orthorhombic BaPtAlSn2 (space group No. 44) (at the lattice parameters of BaPtInSn2) was studied in HSE06, where its density of states within about 0.2 eV of the Fermi level equals 0.347 states/eV per atom.
Within LDA, monoclinic BaSr3Ag4Se6 (space group No. 8) (remark: doubtful: it includes the strain energy of another functional's geometry) is found to have an energy of mixing from Ba2Ag2Se3 and Sr2Ag2Se3 in the C2/m structure of -5.908 meV/atom.
Within PBEsol, monoclinic SrV2O6 (space group No. 12) (+1.6% biaxial strain parallel to (010)) (remark: without LO-TO splitting) is found to have a highest zone-center phonon frequency of 914 cm⁻¹.
Within r²SCAN+SOC, rhombohedral ordered Sn0.1Ge0.3Si0.6 (space group No. 160) (+2.4% biaxial strain parallel to (0001)) is found to have a volume of 23.1 Å³ per atom.
TiNiSi (space group P-62m) was studied in SCAN+rVV10, where its formation energy equals -0.85 eV per atom.
Within HSE06, TiPt5P (space group P4/mmm) (+2.25% shear strain between [110] and [001]) is found to have a calculated band gap of 0.00 eV.
trigonal InAl5Sb6 (space group No. 156) was studied in r2SCAN, where its formation energy equals -0.25 eV per atom.
HgBe3S2Te2 (space group P3m1) was studied in HSE06, where its formation energy equals -0.53 eV per atom.
monoclinic LiVSe3 (space group No. 8) was studied in optB88-vdW, where its formation energy equals -0.73 eV per atom.
Within PBEsol, marcasite-type FeSe2 (+2% biaxial strain parallel to (010)) is found to have an energy relative to the unstrained cell of 12.41 meV/atom and a mean in-plane stress, positive in tension of 6.101 GPa.
Within r²SCAN+rVV10, monoclinic Ba2SnI6 (space group No. 12) (remark: doubtful) is found to have a mean electron effective mass of 0.71 electron masses.
Ca2Pd3Si (space group R-3m) was studied in PBEsol, where its resistivity times mean free path, ρλ (in the basal plane) equals 29.35 10⁻¹⁶ Ω m², its resistivity times mean free path, ρλ (along c) equals 13.44 10⁻¹⁶ Ω m², its Poisson's ratio (Hill average) equals 0.325, its longitudinal speed of sound in a polycrystal equals 4.972 km/s, its transverse speed of sound in a polycrystal equals 2.530 km/s and its elastic Debye temperature equals 323.6 K.
Pd2InSn (space group P4/mmm) was studied in WC, where its volume equals 17.7 Å³ per atom.
L12 TaRh3 (ε_[001] = +2.4%, uniaxial) was studied in r2SCAN, where its lowest optical phonon at the zone centre (negative if imaginary) equals 112.3 cm⁻¹.
ZnYGaSn (space group Pmmm) was studied in PBEsol, where its bulk modulus equals 73 GPa.
Within GFN1-xTB (tight binding), Ga4AlPAs4 (space group R3m) is found to have a shear modulus (Hill average) of 30.92 GPa, a Young's modulus (Hill average) of 78.97 GPa, an elastic constant C11 of 105.7 GPa, an elastic constant C12 of 39.27 GPa, an elastic constant C13 of 32.39 GPa and an elastic constant C33 of 111.7 GPa.